compound & space group & system & theory & remark & result \\
\hline
ω-titanium & - & -1.2% uniaxial deformation along [1-100] & GFN1-xTB (tight binding) & - & wavenumber of the lowest-lying optical phonon at the Brillouin zone centre (negative if imaginary) -51.50 cm-1 \\
Li4Zn4AsP3 & Cm & - & GGA-PBEsol & - & hole effective mass (harmonic mean over directions) 0.223 mₑ; G_Hill 44.98 GPa; Young's modulus (Voigt–Reuss–Hill average) 111.0 GPa; ω_max(Γ) of the simulation cell 350.8 cm-1; energy relative to the composition-weighted average of LiZnAs and LiZnP in their P63mc forms 3.226 meV atom⁻¹; ν_VRH 0.233 \\
ordered CdS0.2Te0.8 & R3m & - & r2SCAN meta-GGA & doubtful: two programs disagree under PBEsol & unit-cell edge length c 55.66 Å \\
magnesium cadmium mercury sulfide (Mg3Cd2HgS6) & P3m1 & - & GGA-PBEsol & - & formation energy -0.9 eV/atom \\
cadmium strontium tungsten oxide (Cd2SrWO6) & C2/m & - & r2SCAN+D3(BJ) & - & average volume per atom 14 Å3/atom \\
Zn3SSe2 & Cmc2_1 & - & GGA-PBEsol & - & formation energy -0.7 eV/atom \\
CsCl-type RuSi & Pm-3m & -3.6% uniaxial strain along [111] & GGA-PBEsol & - & electronic density of states near the Fermi level (within about 0.2 eV) 0.093 states/eV per atom; strain energy per atom 13.52 meV atom⁻¹; uniaxial stress σ (positive in tension) -10.54 GPa \\
potassium copper carbide (KCuC2) & P4/mmm & - & AFQMC & - & cohesive energy per atom 4.664 eV/atom \\
HfTe2 (hafnium ditelluride) & P6_3mc & under 6 GPa pressure & LDA+SOC & - & electronic density of states near the Fermi level (within about 0.2 eV) 0.345 states/eV per atom \\
Mg2Hg2S3Se & R3m & -1% biaxial strain in the (11-20) plane & MACE-MPA-0 (machine-learned potential) & - & wavenumber of the lowest-lying optical phonon at the Brillouin zone centre (negative if imaginary) 18.76 cm-1 \\
Ga4SnSb2Te & I-42m & - & r2SCAN meta-GGA & - & cell parameter a 6.162 Å; unit-cell edge length c 12.39 Å; density 5.429 g/cm3; average nearest-neighbour interatomic distance 2.645 Å; minimum first-shell distance around Te 2.752 Å; longest Te–X distance (X = first-shell neighbor) 2.752 Å \\
NaLi2Ag3C6 & R32 & - & GGA-PBEsol & - & bulk modulus B0 36 GPa \\